Formula, Symmetry, Method, Mean density of states in a window of roughly ±0.4 eV centred on EF [states/eV per atom]
Nb3Mo5, "Im-3m, #229", SCAN+rVV10, 0.533